First-principles data

Compound	Space group	Theory	Result
Zn2Ni3O8	C2/m	r²SCAN+U	elastic constant (C11) 255 GPa; elastic constant (C12) 95.0 GPa; elastic constant (C13) 137 GPa; elastic constant (C22) 341 GPa; elastic constant (C23) 109 GPa; elastic constant (C33) 290 GPa
ThWO4(TeO3)	P21/c	r2SCAN	elastic constant (C46) -0.2 GPa
NaCaBeSi2O6F	P212121	r2SCAN	elastic constant (C11) 228 GPa; elastic constant (C12) 80.9 GPa; elastic constant (C13) 53.0 GPa; elastic constant (C22) 232 GPa; elastic constant (C23) 47.4 GPa; elastic constant (C33) 136 GPa
Sc2MgPd4Ga	R-3m	r2SCAN	elastic constant (C11) 185 GPa; elastic constant (C12) 99.8 GPa; elastic constant (C13) 90.0 GPa; elastic constant (C33) 197 GPa; elastic constant (C44) 26.8 GPa; elastic constant (C14) -13.7 GPa